Simulation summary

CaPtGa2(001) surface [Cmcm, No. 63], slab thickness = 6.9 Å | GGA-PBEsol | density of states N(E) averaged over approximately EF ± 0.2 eV 0.439 states/eV per atom
BaIr4Ge6(001) surface [I-42m, No. 121], slab thickness = 4.5 Å | HSE | density of states N(E) averaged over approximately EF ± 0.2 eV 0.371 states/eV per atom
Ca2GaSi(110) surface [Amm2, No. 38], slab thickness = 8.9 Å | MS-B86bl | density of states N(E) averaged over approximately EF ± 0.2 eV 0.503 states/eV per atom
Heusler TiNi2Ga(110) surface [Fm-3m, No. 225], slab thickness = 8.2 Å | GGA-PBEsol | density of states N(E) averaged over approximately EF ± 0.2 eV 0.724 states/eV per atom
LaRh2P2 [P4/nmm], (100) surface, 8.3 Å film | r²SCAN+SOC | density of states N(E) averaged over approximately EF ± 0.2 eV 0.382 states/eV per atom
Co2PtNi2, (110)-oriented film, around 7 Å in thickness, indices relative to the ordered structure's axes | r²SCAN | density of states N(E) averaged over approximately EF ± 0.2 eV 1.072 states/eV per atom | spin polarization around the Fermi energy -68.76 % | largest atomic spin magnetic moment 2.097 μB
Ti3Ni [Cmcm], (001) surface, 4.1 Å film | HSE12s | density of states N(E) averaged over approximately EF ± 0.2 eV 1.220 states/eV per atom
Zr2Ni2Au [P4/mbm, No. 127] | HSE12s | density of states N(E) averaged over approximately EF ± 0.2 eV 0.400 states/eV per atom